Computed values

Q: What does PBEsol give for Na₂TeO₃ (No. 28)?
A: The longest Na–X distance (X = first-shell neighbor) is 2.499 Å.

Q: What does PBE give for Na₄ZrCO₆ (No. 5) (+3% (010) biaxial strain)?
A: The longest Na–X distance (X = first-shell neighbor) is 2.480 Å and the perpendicular strain ε_⊥ along the (010) normal is -3.709 %.

Task: estimate the PBEsol result for NaLaTi₂O₆ (No. 38) (+2.4% (010) biaxial strain).
Answer: longest Na–X distance (X = first-shell neighbor) 3.007 Å and perpendicular strain ε_⊥ along the (010) normal -1.569 %

Task: estimate the PBE result for NaFeF3 (Cmcm).
Answer: longest Na–X distance (X = first-shell neighbor) 2.616 Å

Task: estimate the PBEsol result for NaSi₂N₃ (No. 36).
Answer: longest Na–X distance (X = first-shell neighbor) 2.593 Å

Q: What does PBEsol give for orthorhombic perovskite NaTaO₃ (No. 62) (at p = 2 GPa)?
A: The longest Na–X distance (X = first-shell neighbor) is 2.709 Å and the volume change is -1.526 %.

Q: What does PBEsol give for NaIO₂F₂ (No. 63) (-1.2% (010) biaxial strain)?
A: The longest Na–X distance (X = first-shell neighbor) is 2.350 Å and the perpendicular strain ε_⊥ along the (010) normal is 0.392 %.

Q: What does PBEsol give for NaYIr₅Ag₅ (No. 35) (at p = 12 GPa)?
A: The longest Na–X distance (X = first-shell neighbor) is 2.946 Å and the volume change is -7.388 %.

Q: What does PBE give for NaY2ScS4 (C2/m) (+3% uniaxial strain along [010])?
A: The longest Na–X distance (X = first-shell neighbor) is 2.814 Å and the strain averaged over the two transverse directions is -0.795 %.

Task: estimate the PBE result for KNaH2Te2 (Pm) (+1.2% uniaxial strain along [010]).
Answer: longest Na–X distance (X = first-shell neighbor) 3.970 Å and strain averaged over the two transverse directions -0.229 %

Q: What does PBEsol give for Na₃BiO₄ (No. 65) (-1.6% (001) biaxial strain)?
A: The longest Na–X distance (X = first-shell neighbor) is 2.598 Å and the perpendicular strain ε_⊥ along the (001) normal is 0.631 %.

Q: What does PBEsol give for NaCoCl₃ (No. 63)?
A: The longest Na–X distance (X = first-shell neighbor) is 3.073 Å.

Q: What does PBEsol give for Na₄Cr₄PAs₃ (No. 25)?
A: The longest Na–X distance (X = first-shell neighbor) is 3.619 Å.

Task: estimate the PBEsol result for NaMnO₂ (No. 2) (-3.6% (001) biaxial strain).
Answer: longest Na–X distance (X = first-shell neighbor) 2.365 Å and perpendicular strain ε_⊥ along the (001) normal 2.064 %

Q: What does PBEsol give for Na₂LiNi₃O₆ (No. 2)?
A: The longest Na–X distance (X = first-shell neighbor) is 2.324 Å.

Task: estimate the PBEsol result for perovskite NaMgF₃ (No. 62) (ε_[100] = +1.5%, uniaxial).
Answer: longest Na–X distance (X = first-shell neighbor) 2.699 Å and strain averaged over the two transverse directions -0.419 %